PBEsol+D3 gives HgZnCd2S4 in Amm2, #38 a hole conductivity effective mass (directional harmonic mean) of 0.235 mₑ.

rMGGAC gives Sr2MgP2 in Cmc21 a hole conductivity effective mass (directional harmonic mean) of 0.745 mₑ.

r2SCAN+D3(BJ) gives an atomically thin sheet of Bi4Sb2Se4Te5 in Cm, #8 (N = 2 layers) a hole conductivity effective mass (directional harmonic mean) of 1.434 mₑ.

PBEsol+D3(BJ) gives PbSbO2I in P21/m a hole conductivity effective mass (directional harmonic mean) of 1.140 mₑ.

rev-vdW-DF2 predicts that NbVO5 in P21/m, #11 (remark: doubtful) has a hole conductivity effective mass (directional harmonic mean) of 2.238 mₑ.

r2SCAN+D3(BJ)-ATM gives an atomically thin sheet of InSbS3 in C2/m, #12 (1 layer thick) a hole conductivity effective mass (directional harmonic mean) of 0.814 mₑ.

r2SCAN+rVV10 predicts that Ca3HfZr2N6 in C2/m has a hole conductivity effective mass (directional harmonic mean) of 0.405 mₑ.

rev-vdW-DF2 predicts that a sheet of AlIn2Se3 in P1 (2 layers) (remark: doubtful) has a hole conductivity effective mass (directional harmonic mean) of 2.601 mₑ.

r2SCAN+D3(BJ) gives a sheet of MoSSe in Pnnm (3 layers) a hole conductivity effective mass (directional harmonic mean) of 0.935 mₑ.

GGA-PBEsol predicts that YInN2 in Pmmm (remark: doubtful) has a hole conductivity effective mass (directional harmonic mean) of 0.453 mₑ.

GGA-PBEsol predicts that Ge3Si3N8 in Cc (remark: doubtful) has a hole conductivity effective mass (directional harmonic mean) of 1.288 mₑ.

LDA+SOC predicts that an atomically thin sheet of YSiTe3 in P-31m, #162 (1 layer thick) has a hole conductivity effective mass (directional harmonic mean) of 0.210 mₑ.

r2SCAN+D3(BJ) predicts that Sr2Zn3O5 in Immm, #71 has a hole conductivity effective mass (directional harmonic mean) of 1.272 mₑ.

vdW-DF2 predicts that LaCoPoO6 in P312, #149 (remark: doubtful) has a hole conductivity effective mass (directional harmonic mean) of 2.719 mₑ.

LAK gives KLiAgVO4 in I-4 (remark: doubtful) a hole conductivity effective mass (directional harmonic mean) of 5.178 mₑ.

GGA-PBEsol gives Zn3Cd3SeSTe4 in Cm, #8 a hole conductivity effective mass (directional harmonic mean) of 0.163 mₑ.

r2SCAN+D3(BJ) gives MnS2O6F2 in P-3, #147 (remark: doubtful) a hole conductivity effective mass (directional harmonic mean) of 5.959 mₑ.

DFT-LDA gives Hf5SSe8Te in Cm, #8 (remark: doubtful: the gap is so narrow that the bands may be inverted) a hole conductivity effective mass (directional harmonic mean) of 0.224 mₑ.

PBEsol+D3 predicts that Al4SeS3Cl4 in P3m1, #156 (remark: doubtful) has a hole conductivity effective mass (directional harmonic mean) of 1.472 mₑ.

MS0 predicts that MgCdZn3Te5 in Imm2, #44 has a hole conductivity effective mass (directional harmonic mean) of 0.283 mₑ.

GGA-PBEsol gives MgGaAlSe3Te in P1, #1 (remark: doubtful) a hole conductivity effective mass (directional harmonic mean) of 0.415 mₑ.

HSE06+D3(BJ) predicts that AlGa3S4I4 in Cm, #8 has a hole conductivity effective mass (directional harmonic mean) of 0.718 mₑ, a G_VRH of 14.15 GPa, a Young's modulus (Voigt–Reuss–Hill average) of 34.90 GPa, a highest Γ-point phonon frequency of the simulation cell of 439.9 cm-1, a formation energy referenced to the Pmn21 phases of GaSI and AlSI of 0.507 meV per atom and a polycrystalline Poisson's ratio ν (Hill average) of 0.233.

TPSS gives BiSb7S12 in Pm, #6 a hole conductivity effective mass (directional harmonic mean) of 0.967 mₑ.

DFT-LDA gives MgCd2Cl6 in C2/m, #12 a hole conductivity effective mass (directional harmonic mean) of 1.785 mₑ.

GGA-PBEsol gives K2PtSe2 in C2/m, #12 (remark: doubtful) a hole conductivity effective mass (directional harmonic mean) of 1.589 mₑ.

GGA-PBEsol gives Ba5TaNb3O15 in P3m1, #156 (remark: doubtful) a hole conductivity effective mass (directional harmonic mean) of 1.471 mₑ.

DFT-LDA gives K2MgSnTe4 in I-42m a hole conductivity effective mass (directional harmonic mean) of 0.546 mₑ.

DFT-LDA gives Sc3CuAg2Se6 in P-31m, #162 (remark: doubtful: the gap is so narrow that the bands may be inverted) a hole conductivity effective mass (directional harmonic mean) of 0.222 mₑ.

HSE06+D3 predicts that InGeTe3 in R-3 (remark: doubtful) has a hole conductivity effective mass (directional harmonic mean) of 0.577 mₑ.

r2SCAN meta-GGA predicts that Cu2CdGeSeS3 in Cm has a hole conductivity effective mass (directional harmonic mean) of 0.303 mₑ, a median photon energy of the optical transitions of 4.483 eV and a formation energy referenced to the I-42m phases of Cu2CdGeSe4 and Cu2CdGeS4 of 3.773 meV per atom.

GGA-PBEsol gives Pb4Sn2Mg2Te7S in P1, #1 a hole conductivity effective mass (directional harmonic mean) of 0.124 mₑ and a formation energy referenced to the C2/m phases of Pb2SnMgTe4 and Pb2SnMgS4 of 12.09 meV per atom.

HSE06 hybrid DFT gives MnC2O6 in R-3 (remark: doubtful) a hole conductivity effective mass (directional harmonic mean) of 2.088 mₑ.